DFT results

According to r2SCAN+rVV10, Hg3ZrS2Cl6 (space group P-3m1) has an absolute value of eQV_zz/h at the sulfur nucleus of 13.1 MHz, a highest nuclear quadrupole resonance frequency of sulfur of 6.56 MHz, a Vzz(Cl) of 6.58 ×10²¹ V/m², an EFG asymmetry parameter η at the Cl site of 0.38, an absolute value of eQV_zz/h at the chlorine nucleus of 13.0 MHz and a highest nuclear quadrupole resonance frequency of chlorine of 6.66 MHz.